tetragonal Cs2AlH5 (P4/mmm, no. 123) by PBEsol → volume per atom 19 Å^3/atom
tetragonal Sr2TiRuO6 (I4/m, no. 87), under 5 GPa by r2SCAN → electronic density of states near the Fermi level (within about 0.2 eV) 0.206 states/eV per atom, spin polarisation in the vicinity of the Fermi level -100 %, largest local spin magnetic moment μ_spin 1.238 μ_B
tetragonal HfNbMn2 (P4/mmm, no. 123) by PET-OMat-S (machine-learned potential) → E_f -0.2 eV/atom
SiSn (P-6m2), at 1 GPa by PET-OMAD-S (machine-learned potential) → lowest Γ-point phonon frequency excluding acoustic modes (imaginary reported as negative) 44.61 cm^-1, direction-averaged lattice contribution to the thermal conductivity at room temperature 32.34 W/mK, basal-plane (⊥ c) lattice thermal conductivity at room temperature 34.29 W/mK, lattice thermal conductivity κ_L along c at room temperature 28.45 W/mK, mean phonon thermal conductivity κ_ph at room temperature, excluding phonon-isotope scattering 36.44 W/mK